Simulation summary

Compound & Space group & Case & Method & Result & measured \\
\hline
Y2Te2Se & P-3m1 & - & r2SCAN+rVV10 & κL along the highest-κ direction at 300 K (r2SCAN, BTE) 3.66 W/(m·K) & - \\
Ag2CdGeTe3Se & Cm & - & HSE06 hybrid DFT & calculated electronic band gap 0.64 eV & - \\
KAlSb4 & Pnma & - & strained cells' levels (r2SCAN, without spin-orbit coupling) & conduction-band deformation potential 3.9 eV & - \\
ZrTi2Ga4 & I4/mmm & (101) face & r2SCAN meta-GGA & WF 4.51 eV & - \\
LiTlIn2 & Fm-3m & - & r2SCAN+rVV10 & volume 24.5 Å³ per atom & - \\
TiGeSi & Cmcm & - & r2SCAN meta-GGA & total magnetic moment per atom 0.00 Bohr magnetons per atom & - \\
LaGeH & Pnma & temperature: 300 & r2SCAN meta-GGA & fractional four-phonon contribution to the inverse lifetime of heat-carrying phonons at 300 K from Boltzmann transport theory at the r2SCAN level 6.8 %; thermal-conductivity-weighted median phonon mean free path at 300 K from r2SCAN BTE calculations 33.3 nm & - \\
LuScO3 & P6_3cm & - & r2SCAN meta-GGA & formation energy per atom -3.81 eV per atom & - \\
LaRhO3 & Pnma & - & r2SCANh & formation energy per atom -2.44 eV per atom & - \\
Ti2TaSn & Fm-3m & - & r2SCAN meta-GGA & bulk modulus B 133 GPa & - \\
Cd3BeS4 & Pmn2_1 & temperature: 900, bands: hse06, carriers: holes, doping: 19 & perturbation theory (r2SCAN) & ε∞ (AMSET input) 5.4 & - \\
Rb3SeS2 & P-62m & - & r2SCAN+rVV10 & bulk modulus B 18 GPa & - \\
Tl3AsO4 & P6_3 & gap: G0W0, wavelength: 365, pitch: 164, height: 292 & r2SCAN with the gap of G₀W₀@r2SCAN, with independent particles & real part of the film's complex refractive index at 365 nm 2.19; k_film(365 nm) 0.00 & - \\
Ba2PdGa7 & P-4m2 & (104) face & r2SCAN meta-GGA & specific surface energy 0.79 J m⁻² & - \\
wurtzite-derived Mg2PN3 & - & - & r2SCAN meta-GGA & ρ 3.12 g cm⁻³; formation energy with respect to competing phases -244 meV per atom; cohesion energy 4.65 eV per atom & - \\
CaHgO2 & R-3m & compare: mixture & DFT-LDA & volume V calculated within the local density approximation (LDA) 16.23 Å³ per atom; formation energy in the local density approximation -2.022 eV per atom & - \\
SrAl4O7 & C2/c & - & HSE06 hybrid DFT & calculated electronic band gap 5.55 eV & SrAl4O7 (C2/c): optical gap 5.11 eV (powder, doped with 15% Dy3+, combustion synthesis, UV absorption) \\
chalcopyrite CuGaTe2 & I-42d & - & r2SCAN meta-GGA & electronic contribution to the dielectric constant from r2SCAN 11.53 & electronic permittivity 8 (chalcopyrite, from refractive index squared) \\
ordered In0.5Ga0.5O & R-3m & - & r2SCAN meta-GGA & ρ 7.12 g cm⁻³; formation energy with respect to competing phases 49 meV per atom; cohesion energy 4.37 eV per atom; electronic DOS g(EF) 0.02 per eV per atom & - \\
In4SnSe8 & P-4 & temperature: 300, grain: 20 & Boltzmann equation in r2SCAN+rVV10 & directionally averaged lattice thermal conductivity κL at 300 K from the r2SCAN phonon BTE 1.34 W/(m·K); minimum principal component of κph(300 K) from the BTE at the r²SCAN level 1.30 W/(m·K); κL,max/κL,min at 300 K (r2SCAN, BTE) 1.04; ⟨Γ/ω⟩ (phonon BTE, r2SCAN, 300 K) 1.58 %; relative coherence contribution to the lattice thermal conductivity at 300 K (BTE, r2SCAN) 6.48 %; mean phonon thermal conductivity κph at 300 K and 20 nm grain size calculated using r2SCAN with van der Waals corrections 0.637 W/(m·K) & - \\
Rb3Ga2As2 & Immm & - & vdW-DF-cx & ρ 4.09 g cm⁻³; formation energy with respect to competing phases -5 meV per atom; electronic DOS g(EF) 0.35 per eV per atom & - \\
Ba2MgGe2O7 & P-42_1m & gap: HSE06, wavelength: 193, thickness: 500 & r2SCAN with independent particles and HSE06's gap, at long wavelengths & index of refraction n(λ → ∞) at the independent-particle level 1.71; static birefringence Δn (IPA) 0.037 & - \\
RbAgHfSe3 & Cmcm & (152) face & r2SCAN+rVV10 & specific surface energy 0.49 J m⁻² & - \\
Cs2MgSnTe4 & I-42m & - & AMSET without the carriers' screening of phonons (r2SCAN's bands fitted to HSE06's, with spin-orbit coupling) & ratio of POP to total scattering rate for holes in the pristine crystal at T = 900 K 96 %; best-to-worst-axis S²σ ratio at 900 K from AMSET, at the hole concentration that maximises the best-axis S²σ 1.7; peak thermoelectric power factor (PF) for holes along the most favorable axis calculated with AMSET at 900 K 4.8 μW/(cm K²); electrical conductivity σ computed with AMSET for 10¹⁹ cm⁻³ hole doping at 900 K 5 S/cm; hole mobility at p = 10¹⁹ cm⁻³ and 900 K (AMSET) 3 cm² V⁻¹ s⁻¹ & - \\
chalcopyrite CuGaSe2 & - & - & r2SCAN meta-GGA & κL along the highest-κ direction at 300 K (r2SCAN, BTE) 8.83 W/(m·K) & - \\
Th2AlH4 & I4/mcm & - & r2SCAN meta-GGA & total magnetic moment per atom 0.00 Bohr magnetons per atom & - \\
CaZnSi & P6_3/mmc & - & DFT (PBEsol) & ρph(300 K) along the most conductive axis 56.40 micro-ohm cm; electrical resistivity anisotropy ratio (max/min) 2.05; resistivity due to phonon scattering at 77 K, calculated with Ziman's formula 9.84 micro-ohm cm; phonon-limited temperature coefficient of resistivity α (300 K) 0.371 % per K; τ_Drude(300 K) 20.9 fs; ħω_p (PBEsol) 1.86 eV & - \\
LaNbSi & P4/nmm & (001) face & r2SCAN+rVV10 & WF 2.45 eV & - \\
Y2GeS & I4_1/amd & - & a learned potential, at 300 K with vibrations, on a structure that the potential relaxed and DFT didn't & V(300 K) from an ML potential including phonons 23.22 Å³ per atom & - \\
Sc3SnN & Pm-3m & - & r2SCAN meta-GGA & total magnetic moment per atom 0.00 Bohr magnetons per atom & - \\
Ta3Se & P4/nmm & - & rev-vdW-DF2 & total magnetic moment per atom 0.00 Bohr magnetons per atom & - \\
HgSiN2 & Pna2_1 & - & r2SCAN meta-GGA & bulk modulus B 187 GPa & - \\